Computed values

Compound	Space group	Method	Remark	Average DOS within approximately ±0.2 eV of the Fermi level [states/eV per atom]
V3B2	P4/mbm	GGA-PBEsol	-	0.365
InBSeF4	F-43m, #216	DFT-LDA	doubtful	0.092